1. amorphous In-Ga-Zn oxide (In:Ga:Zn = 1:1:4), O atom (bonded to 3 In and 1 Ga at 2.09 to 2.29 Å), defect-free, quenched sample 1: HSE06 on r²SCAN geometries (remark: such values missed their lab check; a learned potential made the glass) quadrupole coupling C_Q of ¹⁷O -1.89 MHz
2. 4H-SiC, Fe_{i}, overall spin moment 1 μB when the defect charge is -1, 0 μB when it is -2: r²SCAN (remark: such values missed their lab check) relaxation energy (charge -1, from the geometry of charge -2) 0.30 eV, Huang Rhys factor (charge -1, from the geometry of charge -2) 4.4, effective phonon energy (charge -1, along the -1/-2 configuration coordinate) 58 meV, relaxation energy (charge -2, from the geometry of charge -1) 0.28 eV, Huang Rhys factor (charge -2, from the geometry of charge -1) 4.1, effective phonon energy (charge -2, along the -1/-2 configuration coordinate) 58 meV
3. w-AlN:Sc with Sc at 16.7% of cation sites, no applied stress, one quasirandom Al40Sc8N48 supercell, single-domain homogeneous reversal by way of the h-BN-type structure: r²SCAN+rVV10 spontaneous polarization (half the charge switched along c) 123.4 μC/cm², mean travel of the anions relative to the cations 1.127 Å, effective charge of an anion over its travel -2.99 e
4. gaseous Ta(OMe)5, name: pentamethoxotantalum: ωB97M-V//ωB97X-D3(BJ) O 2p share of the orbital emptied by vertical ionization 79 %, H 1s share of the orbital emptied by vertical ionization 13 %, C 2p share of the orbital emptied by vertical ionization 5 %, root-mean-square radius of the orbital emptied by vertical ionization 2.0 Å
5. step Ti(c-CCHCHCHCH)Cl3(ad) → TiCl3(ad) + c-CCHCHCHCH(ad) at the N/Ti-terminated (100) face of TiN: rev-vdW-DF2 (remark: this method puts whole depositions too far uphill) reaction energy (each species adsorbed separately) 1.65 eV
6. isolated neutral Zn–Lu diatomic system, lowest electronic state found, head-on collision, vs. center-of-mass energy: scalar-relativistic LDA (remark: not checked against measurements) distance of closest approach (at 1 eV) 2.133 Å, distance of closest approach (at 3 eV) 1.935 Å, distance of closest approach (at 10 eV) 1.632 Å, distance of closest approach (at 30 eV) 1.362 Å, distance of closest approach (at 100 eV) 1.091 Å, distance of closest approach (at 300 eV) 0.862 Å
7. orthorhombic Hf0.5Zr0.5O2 capacitor with W(001) electrodes, model's only W atom bonded to eight W and two Hf in the electrode in a stack: PBEsol on r²SCAN geometries (remark: atoms' shifts narrowly missed their lab check; one small model of the interface) initial-state W 4f binding-energy shift (relative to the mean line inside the electrode) -0.25 eV
8. C at the Σ9 (114)[1-10] symmetric tilt grain boundary in bcc W, interstitial, 1.17 solute atoms per nm²: r²SCAN shortest C-W distance 2.19 Å, Bader charge of the C solute -1.65 e, expansion normal to the boundary, relative to the clean one 0.03 Å
9. Cu in Fm-3m, zinc on a copper site at a coherent twin boundary (CTB) on (111): r²SCAN Bader charge of Zn (on the site nearest the fault plane) 0.24 e, distance from Zn to its nearest atom (on the site nearest the fault plane) 2.541 Å, Bader charge of Zn (far from the fault) 0.24 e, distance from Zn to its nearest atom (far from the fault) 2.541 Å, relaxation volume (far from the fault) 1.9 Å³
10. reactant complex of the gas-phase oxidative addition Ir(acac)(cod) + HI → IrH(acac)(cod)I, singlet; acac: acetylacetonate, cod: 1,5-cyclooctadiene: PW6B95-D3(BJ)//ωB97X-D3(BJ) (remark: not checked against measurements) enthalpy at 298 K relative to the separated reactants -49.2 kJ/mol
11. gadolinium and tantalum co-doped tetragonal-phase ZrO2 (P42/nmc), at 6.25% and 6.25% of cation sites, respectively, fully relaxed Zr28Gd2Ta2O64 supercell, one special quasi-random structure: DFT-LDA (remark: the same calculation in r2SCAN+rVV10 missed its lab check) energy relative to the polar Pca21 phase 0.5 meV per formula unit
12. clean Ru(0001), reaction IMe → C5H7N2* + H* (by C-H scission; IMe = 1,3-dimethylimidazol-2-ylidene), A = 1.01 nm² per cell: r²SCAN+rVV10 Bader charge of the reacting C atom at the transition state 0.20 e, Bader charge of the reacting H atom at the transition state -0.01 e
13. CoSi2 in Fm-3m, random distribution of P on the Si sublattice, Si-site fraction 9%, overall site fraction 5.8/100: r²SCAN on PBEsol geometries density of states at the Fermi level 0.27 states/(eV atom)
14. AlN in P63mc, C substituting for Al at an IDB*-type inversion domain boundary on (10-10), defect charge of +1: r²SCAN Bader charge of C (on the site nearest the fault plane) 1.01 e, distance from C to its nearest atom (on the site nearest the fault plane) 1.549 Å, Bader charge of C (far from the fault) 1.00 e, distance from C to its nearest atom (far from the fault) 1.569 Å
15. gaseous SbO⁻, anion of: antimony monoxide: ωB97M-V//ωB97X-D3(BJ) ground-state spin multiplicity 3
16. amorphous HfO2 with 6.7 OH per nm², surface Hf atom (bonded to 6 O, and to As of the adsorbate; 3.3 Å below the adsorbate-free surface's top heavy atom) beside intact adsorbed AsH3, coverage 0.84 per nm²: HSE06 ΔSCF on r²SCAN+rVV10 geometries (remark: its lab check passed, but had no case like this; one small patch, and a learned potential made the glass; less sure for a transition metal in a compound) core-level Hf 4f7/2 binding-energy shift (relative to the substrate's own line) 0.25 eV
17. reaction [Ni(C2H4NO2)(H2O)4]⁺(aq) ⇌ [Ni(C2H4NO2)(OH)(H2O)3](aq) + H⁺(aq), ligand, in any protonation state: glycinate: PBE0-D3(BJ)/SMD//B3LYP-D4 with no outer waters and a literature proton hydration energy (remark: the same calculation in ωB97M-V/SMD missed its lab check; the method's mean absolute error on like measurements is 4.1 log units) pKa at 25 °C 15.2
18. the reaction Cu(acac)2* → Cu(CH3C(O)CHC(CH2)O)(acac)* + H* on Al-terminated θ-CuAl2(001) precovered with 5.5 C2H5 per nm², 1.83 nm² cell, acac: acetylacetonate: RPBE//rev-vdW-DF2 (remark: the surface itself rearranges; it may split as it lands; the layer rearranges into a higher form than its reference, and a lower one may exist; the reactant is unbound in this method, so this means little) activation barrier from the adsorbed reactant 4.50 eV
19. isolated Tc⁰–Tc⁰ atom pair, lowest state found, E_int/Vnn, with Vnn the nuclear repulsion energy: scalar-relativistic r²SCAN (remark: not checked against measurements; r2SCAN's free Tc atom has a configuration that isn't the lowest in CCSD(T)) screening function (1 Å apart) 0.00669, screening function (1.1 Å apart) 0.00433, screening function (1.2 Å apart) 0.00274, screening function (1.3 Å apart) 0.00165, screening function (1.4 Å apart) 0.000916, screening function (1.5 Å apart) 0.000427
20. the fcc Ir(111) / MnP-type PtSi(010) junction, listed from the bottom up, matched at 15:3 surface cells, strained by up to 2.9%, each crystal's close-packed rows turned from the last one's by 4°: r²SCAN + Landauer transport (remark: this method missed its lab check on sharp joins of pure metals; an idealized interface) specific resistance 1.75 fΩ m², mean electron reflection probability (incident from the lower Ir) 82.9 %, mean electron reflection probability (incident from the upper PtSi) 27.6 %, Landauer conductance per area 0.3168 ×10¹⁵ S/m²
21. clean Ir(111), C atom (bonded to H and 2 C, and to Ir of the surface) of intact adsorbed hexafluoroacetylacetone (enol), adsorption density 0.98 nm⁻²: RPBE ΔSCF on r²SCAN+rVV10 geometries (remark: its lab check passed, but had no case like this) core-level C 1s binding energy (from the Fermi level, calibrated to one measured line) 284.38 eV
22. polar dissociation of an isolated TeO(OH) molecule to Te(OH)⁺ and O⁻ by electron impact: CCSD(T)//ωB97X-D3(BJ) (remark: not checked against measurements) thermochemical threshold energy at 0 K 11.03 eV
23. Sn_Ni substitutional defect at the (110) twin boundary in MnP-type NiSi, solute coverage of one atom per 0.68 nm²: r²SCAN (remark: not checked against measurements; the fracture surfaces are metastable) Rice-Wang change in the work of separation per solute atom (negative if embrittling) (solute at its most stable site on either fracture surface) -3.86 eV, change in the work of separation per area (solute at its most stable site on either fracture surface) -0.91 J/m², free-surface segregation energy from a substitutional site in bulk NiSi (negative if bound) (solute at its most stable site on either fracture surface) -4.65 eV
24. acetic acid adsorbed on bare α-MoO3(010), intact molecule, surface coverage 0.77 nm^-2: r²SCAN+rVV10 adsorption energy (negative if bound) -0.56 eV
25. a-Ga-Zn-O (cation ratio Ga:Zn = 1:2), O atom (bonded to 2 Ga and 2 Zn; to 2 Ga and 1 Zn without the defect; 2.92 Å from the defect) at an O vacancy (charge +2; the missing O was bonded to 1 Ga and 2 Zn; nearest metals Zn at 2.1 Å, Ga at 2.5 Å, Zn at 2.5 Å, Ga at 2.6 Å and Ga at 3.7 Å): r²SCAN (remark: not checked against measurements; a learned potential made the glass; without the cell's charged background, about 0.2 eV higher per unit of positive charge; with the core hole its sign may differ) initial-state O 1s binding-energy shift (relative to its element's mean in the defect-free film) 0.71 eV, initial-state O 1s binding-energy shift (relative to the same atom without the defect) 0.42 eV
26. single Na atom on freestanding pristine monolayer 1H-NbS2, adatom at its binding site: rev-vdW-DF2 Bader charge of Na 0.89 e, Hirshfeld moment of Na 0.00 μB, net spin moment 0 μB, shortest Na-S distance 2.76 Å, shortest Na-Nb distance 3.57 Å
27. gaseous SiH(NiPr2)⁻, doublet, anion of: (diisopropylamido)hydridosilicon: ωB97X-D3(BJ) (remark: more diffuse functions might bind the anion more) zero-point energy 5.493 eV
28. intermediate in the aqueous oxidation of the Si-Si bond of Si(OSiH3)2(SiH3)-SiH3 (a cluster model of silicon under its native oxide) by HO2⁻, 3 further explicit waters, etchant at 1 mol/L, multistep oxidation; at this point: adduct: ωB97M-V/SMD//B3LYP-D4 Si-Si Wiberg bond order (bond to the leaving group) 0.89, intrinsic atomic orbital charge on the central Si 1.10 e, intrinsic atomic orbital charge on the leaving Si 0.30 e
29. hydroxylated α-Al2O3(0001) surface with 15.3 bridging OH groups per nm², C atom (in C3H8HfN; bonded to 3 H and C) of the adsorbed product of the step O-H* + (O)2Hf(NEtMe)2* → (O)3Hf(NEtMe)* + HNEtMe (earlier: Hf(NEtMe)4 binds at O-H and loses NEtMe as HNEtMe, then the grafted group loses NEtMe as HNEtMe to another O-H), adsorption density 0.73 nm⁻²: HSE06 ΔSCF on r²SCAN+rVV10 geometries (remark: its lab check passed, but had no case like this; the product may have lower forms) core-level C 1s binding energy (from the vacuum level of the adsorbate-free surface, calibrated to one measured line) 289.12 eV
30. Hf2InC MAX phase in P63/mmc, after r2SCAN structural relaxation: r²SCAN with spin–orbit coupling + Boltzmann transport with a constant mean free path (remark: the same calculation in r2SCAN missed its lab check; the mean Hall coefficient's sign depends on the scattering that is assumed; so anisotropic that a polycrystal's value can lie far from the mean) ordinary weak-field Hall coefficient at 295 K (negative if electron-like) (field along a) -1.08 ×10⁻¹⁰ m³/C, ordinary weak-field Hall coefficient at 295 K (negative if electron-like) (field along c) 3.43 ×10⁻¹⁰ m³/C, ordinary weak-field Hall coefficient at 295 K (negative if electron-like) (averaged over directions) 0.426 ×10⁻¹⁰ m³/C
31. β-Si3N4 in P63/m, As on N's site, charge -1, spin 1/2, on the N site with 3 Si at a mean 1.74 Å, about C1 symmetry, nucleus: Si with 4 N at 1.71 to 1.74 Å, 3.2 Å from the atom with the most spin: DD-PBE0 on HSE06 geometries (remark: this charge is never the stable one; the isotropic part lacks core polarization) isotropic ²⁹Si hyperfine coupling a -117 MHz, axial ²⁹Si hyperfine coupling b (A∥ = a + 2b) -6.96 MHz
32. CsCl-type MgPd in Pm-3m, after r2SCAN structural relaxation: r²SCAN + Boltzmann transport with a constant mean free path (remark: not checked against measurements; the lattice has imaginary phonons at 295 K in one or more functionals) transverse orbital magnetoresistance Δρ/ρ (averaged over three axes, with field times mean free path at 100 T nm) 1.8 %, transverse orbital magnetoresistance Δρ/ρ (averaged over three axes, with field times mean free path at 1000 T nm) 30 %, longitudinal orbital magnetoresistance Δρ/ρ (averaged over three axes, with field times mean free path at 100 T nm) 0.15 %, longitudinal orbital magnetoresistance Δρ/ρ (averaged over three axes, with field times mean free path at 1000 T nm) 1.7 %